tetragonal In8Au [I4/mmm, no. 139], (100) face, 19.6 Å thin film by HISS (remark: doubtful: it includes the strain energy of another functional's geometry) -> surface energy γ 0.4 J/m2
tetragonal CuPtZr4 [I422, no. 97], (100) face, 10.0 Å thin film by EAM (force field) -> surface energy γ 1.8 J/m2